DFT results

C₁₂H₁₂N₂O₂S in P1̄ | r2SCAN+rVV10 | electron density-of-states effective mass: 4.1 m_0 | N_C (300 K): 2.1e+20 per cm³ | gap to the next-higher conduction band: 0.37 eV | valence-band hole effective mass: 6.5 m_0 | m_h* (DOS): 5.4 m_0 | effective valence band density of states (300 K): 3.2e+20 per cm³
Al₂Cl₈Yb in I4₁/acd | r2SCAN+rVV10 shifted to the HSE06 gap | n_∞: 1.61 | electronic part of the relative permittivity (ε_el): 2.59 | RI at 589 nm: 1.63 | long-wavelength birefringence: 0.006 | birefringence Δn at 589 nm: 0.007 | Abbe no.: 50
C₁₂H₈Cl₂N₂O₅ in Cc | r2SCAN+rVV10 | volume: 10.3 A^3/atom
K₂La₂PaS₆ in C2/m | r2SCAN+rVV10 | hull distance: 57 meV atom⁻¹ | cohesive energy per atom: 5.34 eV/atom | mass per unit volume: 3.86 g cm⁻³ | heat of formation with spin-orbit effects included: -2.097 eV/atom
FeNi₃O₁₂Y₄ in P1̄ | r2SCAN+U | orbital-resolved DOS at E_F for Y 4d (eV⁻¹ per Y atom): 0.015 | orbital-resolved DOS at E_F for Ni 3d (eV⁻¹ per Ni atom): 0.17 | orbital-resolved DOS at E_F for Fe 3d (eV⁻¹ per Fe atom): 0.16 | orbital-resolved DOS at E_F for O 2p (eV⁻¹ per O atom): 0.14
AlLa₂Sc in P2₁/m | r2SCAN | width of the photon-energy range with hyperbolic dispersion: 0.00 eV | average imaginary part of the interband relative permittivity (800–2500 nm): 43
AlCu₂Sc₂ in P4/mbm | r2SCAN | calculated band gap: 0.00 eV
C₃NS₃Sc₈ in R3̄m | r2SCAN | interband part of Im ε(ω) at a photon energy of 3 eV: 6.7 | interband part of Im ε(ω) at a photon energy of 5 eV: 7.5